DFT results

| compound | system | theory | remark | energy of the segregated solute minus that of the solute on a substitutional site in bulk TiSi2 [eV] |
|---|---|---|---|---|
| B-for-Si substitution at the (131) twin interface in TiSi2 with the C54 structure | substituting on the most compressed Si site, one solute atom per 0.73 nm², with a the shortest axis and c the longest | DFT-r2SCAN | not checked against measurements; the solute relaxes over 1 Å off that site | -0.80 |